Calculated properties

Compound & Symmetry & System & Functional & Remark & Result \\
\hline
a Si vacancy near the interface of Al2O3 on Si(001) & - & 0.4 Å into the Si from interface 2, the lower (001) face of Si against Al2O3, at a site bonded to 2 O + 2 Si, Fermi level at the VBM of Si, against Si & HISS & one site in one model; includes a wider rearrangement of the stack; not checked against measurements & E^f (q = -2) 5.40 eV \\
Re(0001) (clean surface) & - & ordered monolayer of the thiol C8H18S (R-SH → RS* + ½ H2, R = octyl), 4.36 molecules/nm², 2 per cell & r2SCAN+rVV10 on rev-vdW-DF2 geometries & this kind of calculation missed its lab check; such changes were mostly too negative & ΔWF upon coating -1.97 eV \\
amorphous oxide of In and Zn in the atomic ratio 5:1 & - & In atom (neighbours O at 2.12, 2.17, 2.18, 2.22 and 2.38 Å; H at 1.95 Å; nearest metal In at 3.06 Å; 1.92 Å from the defect) at an O vacancy holding one H (charge +1; as H on metal; the missing O was bonded to 3 In; nearest metals In at 1.9 Å, In at 2.0 Å, In at 2.1 Å, In at 3.6 Å and In at 3.7 Å) & r2SCAN meta-GGA & such values missed their lab check, which had only other elements; a learned potential made the glass & ¹¹⁵In quadrupolar coupling constant C_Q 175 MHz; η (EFG) 0.19 \\
hexagonal lanthanum oxide & P$\bar{3}$m1, #164 & C-for-La substitution (C$_\text{La}$), net spin moment: 1 μB for charge +2, 0 μB for charge +1 & r2SCAN meta-GGA & the same atoms are lower as another defect; the host also self-traps holes; from an extrapolated curve; such barriers missed their lab check, and real ones can be far lower & E$_{b}$,p (classical, CC diagram, q = +1 before capture) 0.24 eV; E$_{b}$ (Marcus), hole capture, q = +1 0.27 eV \\
ruthenium & P6$_{3}$/mmc, #194 & free-standing 2.99 nm thick (0001) film, 14-atomic-layer slab, ordered F adsorption on the top side at a coverage of 7.9 × 10¹⁴ atoms/cm² & r2SCAN meta-GGA & this method missed its lab check on elements' work functions & electron work function W, mean of the top and bottom sides 5.72 eV \\
zinc-blende GaAs & F-43m & Sn on Ga's site next to a vacancy of As, charge +1, spin 1/2, about Cs symmetry, nucleus: As with 4 Ga at 2.44 to 2.50 Å, 2.5 Å from the atom with the most spin & DD-PBE0 on HSE06 geometries & this charge is never the stable one & arsenic-75 quadrupolar coupling constant C$_{Q}$ 20.1 MHz; N↑ − N↓ in the atom's Voronoi cell 0.050 electrons \\
InGaZnO4 (R3m) with Ce on 11.1% of the In sites (1.4×10²¹ cm⁻³) & - & crystal with Ga and Zn in separate layers, periodic array of neutral dopants, at the undoped r2SCAN lattice, no spin-orbit coupling & HSE06 on r2SCAN geometries & not checked against measurements; other states lie between the host-like edges & theoretical doped-supercell band gap (filled to empty bands, sampled k-points) 0.134 eV \\
vanadium aluminum carbide & P6$_{3}$/mmc, #194 & interstitial B (B$_\text{i}$), p(B$_{2}$H$_{6}$) = p(H$_{2}$) = 1 bar, assuming no compound formation & r2SCAN+rVV10 on rescaled r2SCAN geometries & not checked against measurements & log10 of the equilibrium concentration of dissolved B in atoms per host atom at 100 °C -16.8; log10 of the equilibrium concentration of dissolved B in atoms per host atom at 400 °C -7.0; log10 of the equilibrium concentration of dissolved B in atoms per host atom at 800 °C -2.3 \\
anatase TiO2 with 1 Gd for Ti and 1 F for O in 16 formula units & - & lowest arrangement found, stress-free, space group P1, the ideal anatase cell's axes a ≤ b, single domain at 0 K and fixed strain & DFT-LDA & the same calculation in r2SCAN+rVV10 missed its lab check; a very soft mode makes the permittivity uncertain along one axis; functionals give different space groups; the cell is polar, so this may be a frozen ferroelectric's response & lowest principal static k-value 25.7; median eigenvalue of the static permittivity tensor ε$_{s}$ 43.6; maximum static dielectric eigenvalue ε$_{max}$ 116 \\
3C-silicon carbide & - & W-for-Si substitution (W$_\text{Si}$), 3C polytype, charge +1, spin 1/2, about D2d symmetry, nucleus: Si with 4 C at 1.88 to 1.89 Å, 5.34 Å from the atom with the most spin, mean of 8 alike & PBEsol on HSE06 geometries & not a gapped ground state in this method; the isotropic part lacks core polarization & ²⁹Si isotropic hyperfine coupling constant -1.96 MHz; ²⁹Si anisotropic HFCC A$_{aniso}$ (A∥ = A$_{iso}$ + 2A_aniso) -0.07 MHz \\
clean (10$\bar{1}$0)-oriented GaN surface & - & Zr atom (bonded to 4 Cl, and to 2 N of the surface) of intact adsorbed ZrCl4, surface concentration Γ = 1.01 nm⁻² & r2SCAN+rVV10 & - & distance from Zr to its nearest bonded Cl neighbour 2.62 Å; maximum Zr–Cl bond length 2.68 Å; interatomic distance of the Zr-N bond (adsorbate to substrate) 2.10 Å; vertical distance above the highest heavy atom of the adsorbate-free surface 1.5 Å \\
amorphous Ga-Zn oxide (Ga:Zn = 2:1) & - & Ga atom (bonded to 5 O at 1.89 to 2.03 Å), defect-free, quenched sample 3 & HSE06 on r2SCAN geometries & such values missed their lab check; a learned potential made the glass & ⁷¹Ga C_Q -18.0 MHz \\